First-principles data

At the RPBE at r2SCAN's lattice level, Si on Hf's site next to a vacancy of Hf in monoclinic HfO2 (P21/c) (charge -3, C1 symmetry, local vibrational mode: the 3rd highest of 3, mainly a stretch of O-Si) (remark: its lab check passed, but had no case like this; may lie within the host's longitudinal optical band) shows a wave number within the harmonic approximation of 838 cm-1.

According to LC-ωPBE, an O vacancy near the interface of amorphous SiO$_2$ on single-layer MoS$_2$ (4.5 Å into the amorphous SiO2 from interface 1, total charge 0, reaction: Si-Si + a free H atom → Si• + H-Si, or a bridge of H) (remark: one path at one site in one model; may include a change elsewhere in the stack; the start is hardly a minimum; not checked against measurements) has an E$_{initial}$ (ref. neutral site + isolated H atom) of 0.13 eV.

According to DFT (PBEsol), diffusion of rhenium atoms through the body-centred cubic molybdenum lattice (remark: the same calculation in r2SCAN missed its lab check) has a relative energy of substitutional Re, referenced to the most stable Re state there of 0.00 eV and a relative stability of the Re_Mo–V_Mo pair (energy above the most stable Re state there) of 2.83 eV.

At the ωB97X-D3(BJ) level, the gas-phase protolysis Ir(NH2)F5 + NH3 → Ir(NH2)2F4 + HF shows a bond length r(Ir–F) (reactant 1, reacting bond) of 1.86 angstrom, a Mayer bond order of the reacting Ir-F bond in the first reactant of 0.86, a Hirshfeld partial charge on the Ir atom of the first reactant of 0.74 e, a r(H-N) for the reacting bond of reactant 2 of 1.01 angstrom and a Mayer bond order of the reacting H-N bond in the second reactant of 1.00.